- ordered Ge1.5Si1.5N4 (P-6, hexagonal), under biaxial strain of +3.6% in the (0001) plane, other dimensions fixed: PBE nearest-neighbor distance averaged over all atoms 1.814 angstrom, shortest N nearest-neighbour distance 1.789 angstrom, distance from N to its farthest first-shell neighbor 1.930 angstrom
- cubic perovskite SrTiO3, under biaxial strain of +2% in the (001) plane, other dimensions fixed: PBE nearest-neighbor distance averaged over all atoms 2.155 angstrom, shortest Sr nearest-neighbour distance 2.815 angstrom, distance from Sr to its farthest first-shell neighbor 2.843 angstrom